| Crystal | Symmetry | System | Theory | Remark | Result |
|---|---|---|---|---|---|
| amorphous InGaZnO4 with 6.9 OH per 100 Å² of surface | - | HfCl4 adsorbed on a full inhibitor layer of (dimethylamino)trimethylsilane (bound by SiMe3(NMe2) + H* → SiC3H9* + C2H7N; 3.4 per nm²), 1.16 nm² cell | rev-vdW-DF2//r2SCAN+rVV10 | not checked against measurements; one patch of a glass that a learned potential made; the slab has a lower form | molecular adsorption energy (negative if bound) -0.33 eV |
| the reaction C2H4* → CH2CH* + H* on Si-terminated C54-TiSi2(111) | - | - | optB88-vdW//rev-vdW-DF2 | not checked against measurements | reaction energy (each species adsorbed separately) -0.02 eV |
| Al + I system (two neutral atoms in free space) | - | lowest electronic state found, relative to the separate atoms | scalar-relativistic CCSD(T) | not checked against measurements | interaction energy (0.7 Å apart) 477.1 eV; interaction energy (0.8 Å apart) 293.8 eV; interaction energy (0.9 Å apart) 185.8 eV; interaction energy (1 Å apart) 122.0 eV; interaction energy (1.1 Å apart) 82.82 eV; interaction energy (1.2 Å apart) 57.29 eV |
| Y5Ge4 | Cmce | r2SCAN structure, axes b < c < a | PBEsol | - | ballistic conductance per area (across the (111) plane) 0.260 ×10¹⁵ S/m² |
| Ni_W in free-standing monolayer 2H-WSe2 | - | - | rev-vdW-DF2 | not checked against measurements | formation energy when neutral (from fcc Ni and bcc W) 3.32 eV |
| ion-pair production in the gas phase (e + PCl3 → PCl2⁺ + Cl⁻ + e) | - | - | ωB97M-V//ωB97X-D3(BJ) | not checked against measurements | thermochemical threshold energy at 0 K 8.23 eV |
| gaseous NiCpF⁺ | - | doublet, cation of: (cyclopentadienyl)fluoronickel | ωB97M-V//ωB97X-D3(BJ) | spin-contaminated | electronic energy of the quartet relative to the doublet 0.56 eV |
| surface step Al(CH3)3I* + TaI4* → Al(CH3)2I* + Ta(CH3)I4* on the aluminum-terminated (110) face of Al3Ta | - | - | r2SCAN+rVV10//rev-vdW-DF2 | the same calculation in rev-vdW-DF2 missed its lab check; only an estimate, as no saddle converged; further bonds break past the saddle | activation barrier from the separately adsorbed reactants 1.25 eV |
| cubic BAs | F-43m | point defect N_As, charge -1, 1 unpaired electron, N relaxed off the site, no free-carrier scattering | PBEsol (partly with r2SCAN force constants) + T-matrix and Boltzmann transport | the same calculation in r2SCAN missed its lab check on dopants that give free carriers; leaves out scattering by the defect's spin or reorientation; from a small supercell, whose images affect the defect strongly | threshold defect concentration (lowering the lattice thermal conductivity at 300 K by 10%) 5.8e+17 cm⁻³; threshold defect concentration (lowering the lattice thermal conductivity at 300 K by 50%) 5.9e+18 cm⁻³ |
| HfN | Fm-3m | manganese diffusion via vacancies, on N's site, paired with a vacancy of N | RPBE on r2SCAN geometries | the same calculation in r2SCAN missed its lab check | activation energy of diffusion at a fixed vacancy concentration 2.06 eV |
| single molybdenum adatom on Co(0001) whose surface layer is a quarter Mg | - | - | r2SCAN+rVV10 | not checked against measurements; the adatom is metastable, as it's lower once it enters or rearranges the surface; the added element's arrangement is assumed | hopping diffusion barrier in the easiest direction 1.015 eV; barrier for exchange with a surface atom 0.905 eV |
| dissociative electron attachment to gas-phase InF2(NH2) yielding InF(NH2)⁻ + F | - | - | CCSD(T)//ωB97X-D3(BJ) | not checked against measurements | thermochemical threshold energy at 0 K 2.24 eV |
| methylated silica glass (SiCOH) with equal numbers of methyl groups and Si atoms (simulation cell Si22C22O33H66) | - | one Ar atom, at one cell's lowest site, centred 2.24 Å from the nearest atom of the undisturbed glass, closest contact Ar to H 2.85 Å, at rest | r2SCAN+rVV10 | the glass is a bond-switching model | Bader charge of Ar -0.01 e; largest displacement of an atom of the glass 1.74 Å; strain energy of the glass 0.03 eV |
| bare Ru(0001) versus amorphous HfO2 with 6.7 OH per nm² | - | initial uptake of (cyclopentadienyl)tris(dimethylamido)hafnium after the inhibitor bis(dimethylamino)dimethylsilane (100 Pa; a layer with a one-molecule gap in each cell wherever it stays), precursor at 10 Pa | transition-state theory on rev-vdW-DF2//r2SCAN+rVV10 (no better than guessing on published processes) | this method missed its lab check on sticking probabilities; first steps on ideal surfaces, not a film's selectivity; one patch of a glass that a learned potential made; this approach missed its lab check on selectivity; uptake on HfO2 is rough; uptake on Ru(0001) may be too high | log10 of the uptake rate on Ru(0001) over that on HfO2 (150 °C) 3.8; log10 of the uptake rate on Ru(0001) over that on HfO2 (250 °C) 4.3; log10 of the uptake rate on Ru(0001) over that on HfO2 (350 °C) 3.7 |
| the aqueous cleavage of the Si-O bond of SiF3-OSiH3 (a cluster model of SiO2) by water (helped by NH4⁺) | - | 3 further explicit waters, etchant at 1 mol/L, associative path | ωB97M-V/SMD//B3LYP-D4 | this method missed its lab check | Gibbs energy barrier at 25 °C (largest rise from the reactants or any minimum reached first) 42.0 kJ/mol; log10 of the Eyring rate per bond in s⁻¹ (25 °C, 1 mol/L of etchant) 5.4; log10 of the second-order Eyring rate constant per bond in L mol⁻¹ s⁻¹ (25 °C, dilute limit) 5.4 |
| monoclinic Ga2O3 | - | point defect As_O, charge +1, on the O site with 3 Ga at 1.84 to 1.94 Å, atom: Ga with 3 O at 1.85 to 1.90 Å and 1 As at 2.29 Å, 2.3 Å from the defect | r2SCAN ΔSCF | such values missed their lab check, which had only other elements | core-level Ga 2p binding-energy shift (relative to the same site in the perfect crystal) 0.34 eV; core-level Ga 2p binding-energy shift (relative to the mean over Ga's sites in the perfect crystal) 0.30 eV; initial-state part of the Ga 2p shift (relative to the same site in the perfect crystal) 0.74 eV; final-state (screening) part of the Ga 2p shift (relative to the same site in the perfect crystal) -0.40 eV |
| amorphous In-Ga-Zn oxide (In:Ga:Zn = 4:2:3) | - | Ga atom (bonded to 4 O; 3.74 Å from the defect) at an O vacancy (charge +2; the missing O was bonded to 1 In, 1 Ga and 1 Zn; nearest metals Zn at 2.0 Å, Ga at 2.5 Å, In at 2.5 Å, Zn at 3.2 Å and Ga at 3.6 Å) | r²SCAN | not checked against measurements; a learned potential made the glass; without the cell's charged background, about 0.2 eV higher per unit of positive charge; with the core hole its sign may differ | initial-state Ga 1s binding-energy shift (relative to its element's mean in the defect-free film) 0.00 eV; initial-state Ga 1s binding-energy shift (relative to the same atom without the defect) 0.12 eV |
| reaction Al(acac)(CH3)* → Al(acac)* + CH3* on Al-terminated θ-CuAl2(001) precovered with 10.9 O per nm² | - | 1.46 nm² cell, acac: acetylacetonate | r2SCAN+rVV10//rev-vdW-DF2 | the same calculation in rev-vdW-DF2 missed its lab check on clean surfaces' barriers; the surface itself rearranges; the layer rearranges into a lower form than its reference; the layer has a lower arrangement that the search missed; the barrier may be too high, as the path starts above the reactants' lowest state; counts from the reactant's rearranged layer; the top may be too high, as its layer is in a higher form than the reactant's; may include a further rebuilding of the surface; the path may rise further; only an estimate, as no saddle converged | activation barrier from the adsorbed reactant 1.42 eV |
| single Na atom on suspended single-layer 1T-ZrS2 with one V_S in the top face | - | - | HSE06+rVV10 on r2SCAN+rVV10 geometries | the same calculation in r2SCAN+rVV10 missed its lab check | energy relative to the free atom (at the transition state for passing through) 0.74 eV; energy relative to an adatom on the pristine sheet (at the transition state for passing through) 3.18 eV |
| the gas-phase dissociation SiCpCl⁺ → SiCl + Cp⁺ | - | - | ωB97M-V//ωB97X-D3(BJ) | not checked against measurements | dissociation energy at 0 K 3.45 eV |
| elementary step CH3C(CH2)CH3* + * → CH3C(CH2)CH2* + H* on Mo(111) | - | - | rev-vdW-DF2 | not checked against measurements | reaction energy (each species adsorbed separately) -0.38 eV |
| α-Al2O3 | - | point defect Co_i, net spin 0 μB at charge -1 and 1 μB at charge -2 | HSE06 | a lower electronic state was found; such energies were too low in their lab check | vertical photoionization energy (electron release from charge -2) 3.55 eV; vertical emission energy if radiative (hole capture at charge -2) 4.56 eV |
| non-crystalline Si3N4 with 4.3 surface NH2 and 4.3 surface NH per square nanometer | - | reaction [C2F3O2]* + Ru(tmm)(CO)3 → [C2F3O2]Ru(tmm)(CO)2* + CO (Ru(tmm)(CO)3 = tricarbonyl(trimethylenemethane)ruthenium) at a full inhibitor layer of CF3COOH (bound by CF3COOH + NH2* → C2O2F3* + NH3; 3.4 per nm²), 1.16 nm² cell, gas at 10 Pa | transition-state theory on HSE06-D3(BJ)//r2SCAN+rVV10 | not checked against measurements; an unconfirmed saddle; its edge-sharing tetrahedra may be unusually reactive; one patch of a glass that a learned potential made; the slab has a lower form; with estimated vibrations | log10 of the net rate per site in s⁻¹, ignoring competing reactions (150 °C) -17.2; log10 of the net rate per site in s⁻¹, ignoring competing reactions (250 °C) -14.0; log10 of the net rate per site in s⁻¹, ignoring competing reactions (350 °C) -11.7 |
| the third intermediate in the aqueous cleavage of the Si-N bond of SiF3-N(SiH3)2 (a cluster model of silicon nitride) by water (helped by F⁻) | - | 3 further explicit waters, etchant at 1 mol/L, associative path; at this point: adduct | B3LYP-D4/C-PCM | - | Si-N distance (bond to the leaving group) 1.843 Å; Si-O distance (new bond) 1.776 Å; angle between the new bond and the bond to the leaving group 93 degrees |